According to PBEsol+DMFT at 600 K with a fixed double counting, paramagnetic, ZrTiAs2 [P63mc] has a paramagnetic DMFT band gap of 0.0 eV, a DMFT mass enhancement of 1.16, a γ per formula unit (DMFT) of 4.6 mJ/(mol K²), a largest instantaneous local magnetic moment along one axis from DMFT of 1.62 μ_B and a largest dynamically screened local magnetic moment along a single axis in the paramagnetic phase (DMFT) of 0.17 μ_B.

At the r²SCAN level, GaRuO3 [C2/m] (remark: the magnetic order is undecided) shows a maximum local moment m_max of 0.68 μ_B, a μ_0M_s of 0.00 T and an E(lowest non-FM order) − E(FM) of -1 meV per magnetic atom.

According to r²SCAN+U, Cu1 O2 V1 [C2/m, No. 12] has a bulk elastic modulus of 157 GPa.

According to GGA-PBEsol, Mg2 N6 Sc1 Ti2 V1 [P3m1, No. 156] has a bulk elastic modulus of 228 GPa.

According to r²SCAN+rVV10, Te4 V5 [C2/m, No. 12] has a ΔHf of -0.55 eV per atom.

According to r²SCAN+rVV10, Ge2TeS [Pmc21] has a mass density of 5.09 g/cm³, a decomposition energy (negative if stable) of 80 meV atom⁻¹ and a cohesive energy of 3.52 eV per atom.

At the r²SCAN level, C1 Ca1 Ta1 W1 [P6₃mc, No. 186] shows a maximum local moment m_max of 0.25 μ_B, a μ_0M_s of 0.19 T and a magnitude of the spin polarisation P at the Fermi energy of 1 %.

At the r²SCAN level, C2 Ca1 O6 Pb1 [P-1, No. 2] shows a ΔHf of -1.96 eV per atom.